rhombohedral Nb3Ta4 (space group R-3m)
functional: v2-sregTM
DOS near EF (about ±0.2 eV): 1.373 states/eV per atom